First-principles data

r2SCAN meta-GGA predicts that LiCuGa2Se4 (I-4) has a lowest antisite pair formation energy of -0.03 eV.